Nd2MgTiO6 (P21/c), interstitial Cu / r2SCAN (remark: in a cell of 20 atoms) / E$_{bind}$ (single Cu interstitial) -4.79 eV / volume occupied by a single inserted Cu atom 18.4 Å^3
rhombohedral La$_{2}$MgRuO$_{6}$ (lanthanum magnesium ruthenium oxide) (No. 148), copper at an interstitial site ($\mathrm{Cu_{i}}$) / r2SCAN / E$_{bind}$ (single Cu interstitial) -3.72 eV / volume occupied by a single inserted Cu atom 18.9 Å^3 / Δμ$_{tot}$ of the cell upon incorporation of a single Cu atom -1 Bohr magnetons